IBr$_3$ (space group P$\bar{1}$), at a pressure of 2 GPa by r²SCAN+D3(BJ) -> lowest zone-centre optic mode frequency (negative when imaginary) 47.24 cm^-1
ordered AlP$_{0.5}$As$_{0.5}$ (space group P3m1), (0001) in-plane biaxial strain of -2.4% by PBEsol -> lowest zone-centre optic mode frequency (negative when imaginary) 79.16 cm^-1, mean κ$_{lat}$ (T = 300 K) 44.20 W/m·K, phonon thermal conductivity perpendicular to the c-axis at room temperature 47.59 W/m·K, κ$_L$,c(300 K) 37.42 W/m·K, lattice thermal conductivity (κ$_{xx}$ + κ$_{yy}$ + κ$_{zz}$)/3 at room temperature with one isotope per element 44.20 W/m·K
Pd4Se3S5 (space group P3m1) by rVV10 -> lowest zone-centre optic mode frequency (negative when imaginary) 106.1 cm^-1
PbIn$_2$I$_6$ (space group R3) by r2SCAN -> lowest zone-centre optic mode frequency (negative when imaginary) 30.94 cm^-1, mean electronic dielectric constant ε$_∞$ 5.310, polarization-averaged long-wavelength refractive index 2.304